Simulation summary

Within LDA, Al₆Nb (C2/m) (uniaxially strained by +1.6% along [001]) is found to have a density of states within about 0.2 eV of the Fermi level of 0.485 states/eV per atom.
Within HSE, BiNb₂S₆ (C2/m) is found to have a density of states within about 0.2 eV of the Fermi level of 0.095 states/eV per atom.